{"compound": "tetragonal hafnium orthosilicate", "space_group": "I4_1/amd", "system": "Fe in an interstitial position", "method": "DFT-HSE06", "dNN(Fe–O) at q = +3 [Å]": 1.90, "dNN(Fe–O) at q = +2 [Å]": 1.97, "dNN(Fe–O) at q = +1 [Å]": 1.99, "dNN(Fe–O) at q = 0 [Å]": 2.01, "dNN(Fe–O) at q = -1 [Å]": 1.94, "dNN(Fe–O) at q = -2 [Å]": 1.95}
{"compound": "B-Nb2O5", "space_group": "C2/c", "system": "interstitial Fe", "method": "DFT-r2SCAN", "remark": "this charge state isn't settled", "dNN(Fe–O) at q = +4 [Å]": 1.82}